With r²SCAN+rVV10, we obtain for a neutral Sn atom on C's site in clean diamond(001)-2×1 (1.01 nm² slab cell) (remark: includes a rearrangement of the surface; its electronic state is in doubt) a mean distance from Sn in the second atomic layer to its bonded host neighbours of 2.18 Å.